With r2SCAN on HSE06 geometries, we obtain for the N-N pair (N$_{O}$–N$_{O}$) in orthorhombic hafnium oxide (HfO$_{2}$) (Pca2$_{1}$, orthorhombic) (charge +1, spin 1/2, on the O site with 3 Hf at a mean 2.10 Å and the O site with 3 Hf at a mean 2.10 Å, about C1 symmetry, nucleus: Hf with 6 O at 2.04 to 2.25 Å and 1 N at 2.35 Å, 3.2 Å from the atom with the most spin) (remark: the electron may be partly the host's own) an integrated spin magnetization in the atom's Voronoi volume of 0.036 electrons.
Calculations on Mg on Al's site next to Y on Al's site in α-Al2O3 (R-3c) (charge 0, spin 1/2, about C1 symmetry, nucleus: Y with 8 O at 2.07 to 3.05 Å, part of the defect, 4.12 Å from the atom with the most spin) with r2SCAN on HSE06 geometries yield an integrated spin magnetization in the atom's Voronoi volume of 0.013 electrons.
Calculations on the Au-Ga pair (Au$_{Si}$–Ga$_{Si}$) in silicon (Si) (charge 0, spin 1, about C3v symmetry, nucleus: Au with 3 Si at 2.42 Å and 1 Ga at 2.66 Å, part of the defect and with the most spin) with r2SCAN on HSE06 geometries (remark: the ground state is unsure) yield an integrated spin magnetization in the atom's Voronoi volume of 0.314 electrons.
Calculations on a Be atom occupying a C lattice site in 4H-silicon carbide (P6$_{3}$mc, hexagonal) (4H polytype, charge +3, spin 1/2, on the quasi-cubic site of C, about C1 symmetry, nucleus: Si with 3 C at 1.84 to 1.93 Å and 1 Be at 2.37 Å, 3.15 Å from the atom with the most spin) with PBEsol on HSE06 geometries yield an integrated spin magnetization in the atom's Voronoi volume of 0.090 electrons.
With DD-PBE0 on HSE06 geometries, we obtain for the Y-Y pair (Y$_{Hf}$–Y$_{Zr}$) in ordered Hf$_{0.5}$Zr$_{0.5}$O$_{2}$ (Pc, monoclinic) (polar orthorhombic phase, Hf and Zr in alternate (001) planes, charge -1, spin 1/2, about C1 symmetry, nucleus: Hf with 7 O at 2.06 to 2.22 Å, 2.12 Å from the atom with the most spin) (remark: this charge is never the stable one) an integrated spin magnetization in the atom's Voronoi volume of -0.011 electrons.
With PBEsol on HSE06 geometries, we obtain for interstitial Mn in zincblende Si$_{0.5}$Ge$_{0.5}$ (F$\bar{4}$3m, cubic) (an ordered alloy, charge 0, spin 3/2, about C3v symmetry, nucleus: Ge with 4 Si at 2.40 to 2.48 Å and 1 Mn at 2.77 Å, 2.77 Å from the atom with the most spin, mean of 3 alike) (remark: the ground state is unsure) an integrated spin magnetization in the atom's Voronoi volume of 0.016 electrons.
Calculations on the P-P pair (P$_{Si}$–P$_{Si}$) in hafnon (hafnium silicate) (charge -1, spin 1/2, about C1 symmetry, nucleus: Hf with 8 O at 2.11 to 2.34 Å, 3.78 Å from the atom with the most spin) with r2SCAN on HSE06 geometries (remark: this charge is never the stable one) yield an integrated spin magnetization in the atom's Voronoi volume of 0.022 electrons.
With HSE, we obtain for the Si-Si pair (Si$_{Zr}$–Si$_{Zr}$) in monoclinic zirconia (charge +1, spin 1/2, about C1 symmetry, nucleus: Si with 4 O at 1.64 to 1.66 Å, part of the defect, 2.89 Å from the atom with the most spin) an integrated spin magnetization in the atom's Voronoi volume of -0.004 electrons, a spin-up minus spin-down s occupation in the atom's PAW sphere of -0.002 electrons, a net p-electron spin within the atom's projector augmented-wave sphere of -0.004 electrons and a d-orbital spin population in the atom's PAW sphere of 0.001 electrons.
Calculations on antisite Ga on the P sublattice in gallium phosphide (GaP) (charge -1, spin 1/2, about Cs symmetry, nucleus: P with 4 Ga at 2.35 to 2.37 Å, 3.97 Å from the atom with the most spin) with HSE yield an integrated spin magnetization in the atom's Voronoi volume of 0.034 electrons, a spin-up minus spin-down s occupation in the atom's PAW sphere of 0.002 electrons, a net p-electron spin within the atom's projector augmented-wave sphere of 0.016 electrons and a d-orbital spin population in the atom's PAW sphere of 0.002 electrons.